GeN4SiSn (P2_1/m), (010) slab, thickness t = 4.7 Å by r2SCAN → E_vac − E_VBM 5.98 eV
GeSi (I-4m2), (100) slab, 5.9 Å thick hydrogen-passivated film by SevenNet-l3i5 (machine-learned potential) → γ (relative to bulk and molecular H2) 0.301 J m⁻²
cubic SrTiO3 (Pm-3m), Nb substituting for Ti, 1 in 7 by mBJ (remark: doubtful) → total magnetic moment per cell 0.164 μB, largest local spin magnetic moment μ_spin 0.023 μB
In2NP (P3m1), (11-20) slab, thickness t = 7.8 Å by HSE06 → E_vac − E_VBM 5.64 eV
LiNaSb2Se4 (Cm), (010) slab, thickness t = 14.3 Å by PBEsol → E_vac − E_CBM 4.51 eV
alpha-Zr (P63/mmc), (0001) surface, 7.7 Å film by PBEsol → electron work function 4.34 eV [experimental value: Zr (α, P63/mmc): work function = 4.05 eV]
MgO, thin (110)-oriented layer, thickness ≈ 12 Å, Zn substituted for the outermost Mg by PBEsol → E_vac − E_VBM 5.77 eV
CoRh (C2/m), (001) slab, thickness t = 3.9 Å by r2SCAN (remark: doubtful: it includes the strain energy of another functional's geometry) → surface energy 2.24 J m⁻²